DFT results

alpha-Al₂O₃, C-for-Al substitution neighboring a Zn-for-Al substitution, charge state +1, C1 symmetry | PBEsol at r2SCAN's lattice | mean C–O distance (defect C to 3 O neighbours) 1.301 Å
rock-salt MgO, Cu interstitial defect, q = +2, 1 unpaired spin, without phonon-carrier scattering | r2SCAN + T-matrix and Boltzmann transport (remark: this method missed its lab check on dopants that give free carriers; the defect's scattering is probably a little low; leaves out scattering by the defect's spin or reorientation; may not be converged in the phonon mesh) | defect density required to reduce the lattice thermal conductivity by 10% at 300 K 9.2e+18 cm^-3 | defect density required to reduce the lattice thermal conductivity by 50% at 300 K 1.3e+20 cm^-3